Crystal & System & Functional & Remark & E_seg relative to a substitutional site in bulk NiAl (negative if bound) [eV] \\
\hline
Mo substituting for Ni at the Σ3 (112)[1-10] symmetric tilt grain boundary in NiAl with the CsCl structure & substitutional at a Ni site 1.3 Å from the GB plane, one solute per 0.80 nm² & DFT-r2SCAN & not checked against measurements & -0.21 \\